DFT results

1. TiNiAl2 (110) surface (#123), 10.0 Å film: DFT (PBEsol) work function 4.4 eV
2. BaSr2Au6 (10-10) surface (#191), 21.4 Å film: DFT (r2SCAN) work function 3.5 eV
3. CaMg5Ag2 (Immm), (100) surface, 9.0 Å film: DFT (PBEsol) work function 3.3 eV
4. SrMg5In6, (010) film, about 7 Å thick ({110} on the underlying tetragonal axes): MGGAC work function 3.9 eV
5. VMo4 (010) surface (#12), 4.4 Å film: rMS-RPBEl work function 4.3 eV
6. SrAuIn (100) surface (#62), 7.7 Å film: DFT (PBEsol) work function 3.7 eV
7. Pt2NiAg, (11-20) film, about 8 Å thick, with Zn for the outermost Ag: DFT (PBEsol) work function 4.9 eV
8. LaYSbO2 (I4mm), (100) surface, 3.9 Å film: HSE12 work function 4.1 eV
9. YScIrNi (110) surface (#216), 11.6 Å film: hybrid DFT (HSE06) work function 3.5 eV
10. Mg3La3PdIn2, (10-10) film, about 13 Å thick (on the ordered crystal's own axes), with Sn for the outermost In: DFT (PBEsol) work function 3.0 eV
11. Ti5Si (100) surface (#65), 3.9 Å film: hybrid DFT (HSE06) work function 3.7 eV
12. Y5Ir4Ni (101) surface (#123), 9.8 Å film: BEEF-vdW work function 3.8 eV
13. W5RuPt4 (110) surface (#123), 7.7 Å film: DFT (r2SCAN) work function 4.7 eV
14. SrMgPdAg (11-20) surface (#160), 4.6 Å film: DFT (r2SCAN) (remark: doubtful) work function 3.5 eV
15. V4MoMn5 (110) surface (#123), 6.0 Å film: r²SCAN+rVV10 (remark: doubtful) work function 4.9 eV
16. Ag5Se4 (101) surface (#87), 11.8 Å film: BEEF-vdW (remark: doubtful: the cells may differ in a second way, such as a distortion that only some of them made, so their differences needn't come from the stated change) work function 5.5 eV
17. CaMg2Ir (010) surface (#63), 10.2 Å film: v2-sregTM work function 2.7 eV
18. Y5Te (110) surface (#123), 5.4 Å film: DFT-LDA work function 2.6 eV
19. Cs2TcBr4I2 (100) surface (#139), 11.7 Å film: DFT (r2SCAN) work function 5.6 eV
20. MoPt3Pd3, (0001) film, about 9 Å thick (on the ordered crystal's own axes): DFT (PBEsol) work function 5.3 eV
21. CoPtCu2 (I4/mmm), (100) surface, 3.6 Å film: PBEsol+SOC work function 4.9 eV
22. Ti4Fe (100) surface (#87), 3.5 Å film: r²SCAN+rVV10 work function 3.5 eV
23. Sc2RhZn (110) surface (#123), 6.8 Å film: DFT (r2SCAN) work function 3.7 eV
24. Sc5ZrP6 (010) surface (#12), 5.6 Å film: BEEF-vdW work function 4.2 eV
25. Mg6Pt2Ag (10-11) surface (#164), 3.6 Å film: hybrid DFT (HSE06) work function 3.4 eV
26. Mg2RhNiSb2 (Ibam), (010) surface, 18.6 Å film: HISS work function 4.1 eV
27. InGa2N2As (100) surface (#44), 5.2 Å film: MS-B86bl work function 4.3 eV
28. GaAlGe, (110) film, about 11 Å thick (on the ordered crystal's own axes), with In for the outermost Al: DFT (PBEsol) work function 4.2 eV
29. RuCuZn2, (110) film, about 8 Å thick: hybrid DFT (HSE06) work function 4.5 eV
30. MgScZr2 (110) surface (#25), 5.1 Å film: TM work function 3.7 eV
31. LaYAl2 (110) surface (#123), 20.6 Å film: DFT-LDA work function 3.3 eV
32. PdNi4 (100) surface (#139), 8.9 Å film: hybrid DFT (HSE06) (remark: doubtful) work function 4.1 eV